DFT results

Crystal  Symmetry  Case  Functional  Theoretical smallest direct gap [eV]
CsMgBr₃  P6₃/mmc  (101̄0) slab, slab thickness = 13.1 Å  r2SCAN  5.033
ordered Mg₀.₂₅Cd₀.₅Hg₀.₂₅Te  P3m1  (112̄0) slab, slab thickness = 6.9 Å  HSE06  2.429